Computed values

Formula, Symmetry, System, Method, Remark, Result
Cl6 Cs1 Pb2 Rb1, Pmn2₁, -, rMS-RPBEl, doubtful: it relaxed to a cell whose proportions differ from the given one's by over 8%, hole mass (harmonic mean over directions) 3.702 m_e
Cd3 S2 Te2 Zn1, P3m1, P = 4.5 GPa, PET-MAD-S 1.6 (machine-learned potential), -, volume 26.3 Å³/atom
CrRu2In, R-3m, -, SevenNet-l3i5 (machine-learned potential), not the ground state, elastic Debye temperature 268.0 K
Ag4 Hf3 Sc1, I4mm, -, MACE-MPA-0 (machine-learned potential), -, shear modulus (Hill average) 48.82 GPa; Young's modulus (Hill average) 127.8 GPa; elastic constant C11 199.8 GPa; elastic constant C12 44.19 GPa; elastic constant C13 95.06 GPa; elastic constant C33 138.1 GPa